First-principles data

r²SCAN ΔSCF on r²SCAN+rVV10 geometries gives a surface Ru atom (bonded to 6 Al and 4 Ru, and to I of the adsorbate; 0.1 Å above the adsorbate-free surface's top heavy atom; one of 5 alike) beside reacted SiI4 (split into ISi (on Ru) and 3 × I (on Ru)) on bare RuAl(110) (coverage 1.00 per nm²) (remark: its lab check passed, but had no case like this; other products may be lower) a Ru 3d5/2 core-level shift with respect to the substrate line of 0.09 eV, an initial-state part of BE(Ru 3d5/2) − BE(substrate Ru 3d5/2) of 0.22 eV and a final-state term of ΔEB(Ru 3d5/2) relative to the substrate peak of -0.13 eV.